Calculated properties

Within HSE06 hybrid DFT, F on C's site next to N on C's site in 4H-SiC in P63mc (4H polytype, charge -1, spin 1/2, on the hexagonal site of C and the quasi-cubic site of C, about C1 symmetry, nucleus: C with 4 Si at 1.85 to 1.92 Å, 3.68 Å from the atom with the most spin) is found to have a ¹³C hyperfine A-tensor eigenvalue closest to zero of 17.4 MHz, a principal ¹³C hyperfine coupling constant of intermediate magnitude of 17.7 MHz, a largest-magnitude principal value of the ¹³C hyperfine tensor of 23.9 MHz and a core-polarization contribution to the ¹³C isotropic hyperfine coupling constant of -1.63 MHz.